Calculated properties

## Y2Ir2O7 (yttrium iridate) (space group Fd-3m), (1 1 0) surface
r2SCAN results
work function: 4.46 eV

## TbNiP (space group P63/mmc), (11-24) surface, no spin
r2SCAN results
work function: 3.45 eV